HSE06 gives a V_Ta[0] center in Al₄Co₂TaTi in #25 (vs. pure elements, 32 atoms/cell) (remark: doubtful: it includes the strain energy of another functional's geometry) an E_f of 1.5 eV.
r2SCAN gives a Pᵢ[0] center in AlIn₅P₆ in #5 (vs. pure elements, 36 atoms/cell) an E_f of 3.1 eV.
PET-OMat-S (machine-learned potential) gives a V_Ga[0] center in FeGaNi₆ in #123 (vs. pure elements, 32 atoms/cell) an E_f of 2.8 eV.
OFR2 gives a neutral Si vacancy (site 4 of 4) in RuCo7Si8 in R3 (32-atom cell, from the pure elements) (remark: doubtful: it includes the strain energy of another functional's geometry) an E_f of 2.4 eV.
HSE06 predicts that a V_Fe[0] center (3-fold site) in B₅Fe₁₂Si in #71 (vs. pure elements, 36 atoms/cell) (remark: doubtful: it includes the strain energy of another functional's geometry) has an E_f of 1.7 eV.
PBEsol gives a V_B[0] center (3-fold site) in B₄NbTi₂ in #71 (vs. pure elements, 35 atoms/cell) an E_f of 3.0 eV.
HSE06 predicts that a La_Ag[0] center in Ag₂La₄O in #139 (vs. pure elements, 35 atoms/cell) (remark: doubtful: it includes the strain energy of another functional's geometry) has an E_f of 1.7 eV.
HSE06 predicts that a V_Mn[0] center (site 2 of 2) in Bi₂MnTe₄ in #2 (vs. pure elements, 28 atoms/cell) (remark: not the ground state; doubtful: it includes the strain energy of another functional's geometry) has an E_f of 2.9 eV.
r2SCAN gives a V_Pt[0] center in Cu₆Pt in #166 (28-atom supercell, Cu-rich conditions) an E_f of 1.1 eV.
TM gives an Oᵢ[0] center in Ca₆NbO₈ in #225 (vs. pure elements, 30 atoms/cell) (remark: doubtful: it includes the strain energy of another functional's geometry) an E_f of -2.6 eV.
MACE-MPA-0 (machine-learned potential) predicts that a V_Ga[0] center (site 4 of 7) in As₄Ga₇NP₂ in #1 (vs. pure elements, 28 atoms/cell) has an E_f of 2.6 eV.
PBEsol predicts that a V_Ag[0] center in AgAuCo₂Sn₄ in #10 (vs. pure elements, 32 atoms/cell) has an E_f of 1.0 eV.
r2SCAN gives a V_C[0] center (site 1 of 3) in C₃CrNTi₃ in #8 (vs. pure elements, 32 atoms/cell) (remark: doubtful: it includes the strain energy of another functional's geometry) an E_f of 1.5 eV.
HSE06 gives a v_C[0] center (site 3 of 4) in C₄Ti₅V₃ in #8 (vs. pure elements, 36 atoms/cell) (remark: doubtful: it includes the strain energy of another functional's geometry) an E_f of 2.8 eV.
LDA gives a V_Te[0] center (site 1 of 4) in Cd₆MgSe₃Te₄ in #160 (vs. pure elements, 42 atoms/cell) (remark: doubtful: it includes the strain energy of another functional's geometry) an E_f of 3.1 eV.
HSE06 gives an Ir_S[0] center (site 2 of 2) in CuIrS₂ in #11 (vs. pure elements, 32 atoms/cell) (remark: doubtful: it includes the strain energy of another functional's geometry) an E_f of 4.3 eV.
r2SCAN-L predicts that a Cuᵢ[0] center in OSY in #64 (vs. pure elements, 36 atoms/cell) (remark: doubtful: it includes the strain energy of another functional's geometry) has an E_f of 3.3 eV.
r2SCAN predicts that a neutral P vacancy (site 2 of 2) in In3Ga5P2As6 in P1 (32-atom cell, from the pure elements) has an E_f of 2.9 eV.
vdW-DF3-opt2 predicts that a neutral C vacancy in Zr4C2SiSn in P-6m2 (32-atom cell, from the pure elements) (remark: doubtful: it includes the strain energy of another functional's geometry) has an E_f of 3.2 eV.
PET-OMat-S (machine-learned potential) gives a V_Ga[0] center in AlGaMn₂Rh₂Ti₂ in #115 (vs. pure elements, 32 atoms/cell) an E_f of 3.1 eV.
HSE06 gives a V_Br[0] center in Br₆KNaTe in #149 (vs. pure elements, 27 atoms/cell) (remark: doubtful: it includes the strain energy of another functional's geometry) an E_f of 1.4 eV.
SevenNet-l3i5 (machine-learned potential) gives a Zn_Ir[0] center (next to 4 Ir, 6 Ti and 2 Zn) in Ir₆Ti₅Zn in #12 (vs. pure elements, 24 atoms/cell) an E_f of 1.4 eV.
PBEsol gives a V_F[0] center (next to 2 Mg) in weberite (AlF₇MgNa₂) (vs. pure elements, 44 atoms/cell) an E_f of 6.5 eV.
HSE06 predicts that a neutral Ga vacancy (site 3 of 3) in Y2IrPd3Ga4 in P-4m2 (30-atom cell, from the pure elements) (remark: doubtful: it includes the strain energy of another functional's geometry) has an E_f of 1.9 eV.
SG4 predicts that a neutral Mo vacancy in Nb3Mo2 in I4/mmm (25-atom cell, Mo-rich) has an E_f of 3.2 eV.
PBEsol predicts that an Y_Zn[0] center (14-fold site) in MgY₃Zn₄ in #166 (vs. pure elements, 32 atoms/cell) has an E_f of 1.8 eV.
mBEEF gives a V_Sc[0] center (4-fold site) in MgSc₄Se₈Y in #160 (vs. pure elements, 28 atoms/cell) (remark: doubtful: it includes the strain energy of another functional's geometry) an E_f of 2.6 eV.
r2SCAN+rVV10 gives a V_Cd[0] center in CdF₆Rh in #148 (vs. pure elements, 32 atoms/cell) an E_f of 5.8 eV.
PET-OMat-S (machine-learned potential) predicts that an In_Cu[0] center in Cu₂InO₄ in #88 (vs. pure elements, 28 atoms/cell) has an E_f of -0.9 eV.
vdW-DF3-opt2 gives a V_Nb[0] center (site 1 of 4) in N₇Nb₄Zr₃ in #8 (vs. pure elements, 42 atoms/cell) (remark: doubtful: it includes the strain energy of another functional's geometry) an E_f of 1.1 eV.
PBEsol gives a neutral O interstitial in Ta4VN5 in P-6m2 (40-atom cell, from the pure elements) an E_f of 4.6 eV.
PBEsol predicts that a neutral Sn vacancy (next to 3 In, 4 Ni and 2 Rh) in RhNi5In3Sn3 in Pmm2 (24-atom cell, from the pure elements) has an E_f of 2.2 eV.